triclinic copper indium aluminum selenide Cu4In3AlSe8 in P1, #1, Hg atom occupying an In lattice site (site 1 of 3), 1 in 6 / HSE06 / energy of substitution: 1.7 eV
(10-10)-oriented hexagonal intermetallic Y2RuFe3 surface in P6_3/mmc, #194, 4.4 Å film / HSE06 (remark: doubtful: it includes the strain energy of another functional's geometry) / surface energy: 1.0 J m⁻²
(110)-oriented tetragonal intermetallic AgInSn2 surface in P4/mmm, #123, 7.0 Å film / optB88-vdW / WF: 4.3 eV
hexagonal intermetallic BaNi3Zn2 in P6/mmm, #191, neutral Zn-site vacancy, 36-atom cell / r2SCAN+rVV10 / D(E) averaged from about 0.4 eV below to about 0.4 eV above EF: 0.504 states/eV per atom
Pd4Au5 in Immm / PBEsol / average volume per atom: 16 Å³/atom
intermetallic ScPd5Ag2, film, in (100) orientation,, about 8 Å thick ({110} on the underlying tetragonal axes), with Cu for the outermost Ag / r2SCAN / D(E) averaged from about 0.2 eV below to about 0.2 eV above EF: 0.495 states/eV per atom
monoclinic Zn2SrK2SeS3 in Cm, #8 / r2SCAN / ΔE_mix vs. C2/m K2SrZn2S4 and C2/m K2SrZn2Se4: -3.203 meV atom⁻¹
Cs2HfCl4Br2 in C2/m / WC (remark: doubtful: it includes the strain energy of another functional's geometry) / heat of formation: -2.0 eV/atom
orthorhombic silver aluminate (AgAlO2) in Pna2_1, #33, Zn atom occupying an Al lattice site, 1 in 8 / PBEsol / total spin magnetic moment of the cell: 0.971 Bohr magnetons / maximum spin magnetic moment on a single atom: 0.106 Bohr magnetons
tetragonal cesium rubidium palladium hydride Cs3RbPd2H8 in P-4, #81 / mBEEF / calculated energy band gap: 3.2 eV
monoclinic AgGeTaO5 in C2/c, #15 / HSE06 / calculated largest eigenvalue gap in the neighborhood of the Fermi level: 3.950 eV / calculated HOMO-LUMO energy gap ΔEHL: 3.950 eV
(100)-oriented tetragonal intermetallic YRh2Zn2 surface in P4/mbm, #127, 18.0 Å film / HSE06 (remark: doubtful: it includes the strain energy of another functional's geometry) / surface energy: 1.7 J m⁻²
monoclinic Cd5S3Te2 in Cm, #8, Sb atom occupying a Te lattice site, 1 in 6 / HSE06 (remark: doubtful: a missing or small moment may come from starting with too little spin, or none) / calculated largest eigenvalue gap in the neighborhood of the Fermi level: 0.432 eV / calculated HOMO-LUMO energy gap ΔEHL: 0.000 eV / total spin magnetic moment of the cell: 0.000 Bohr magnetons / maximum spin magnetic moment on a single atom: 0.000 Bohr magnetons; vs observed: CdS0.6Te0.4 (alloy): optical gap = 1.54 eV (film, direct allowed transition, Tauc plot)
In3N2P in P3m1 / LDA / D(E) averaged from about 0.4 eV below to about 0.4 eV above EF: 0.079 states/eV per atom
monoclinic Ge2ZrF8 in C2/m, #12, 2D form, 1 layer / rVV10 / ionisation energy: 7.3 eV
hexagonal intermetallic Cd2Cu3Ga in P6_3/mmc, #194 / SevenNet-l3i5 (machine-learned potential) / average volume per atom: 15 Å³/atom